Computed values

Calculations on rhombohedral Cs3LuF3Br3 in R3m, No. 160 (under an applied pressure of 1 GPa) with DFT (PBEsol) (remark: doubtful) yield an average first-shell bond length around the F site of 2.039 angstrom.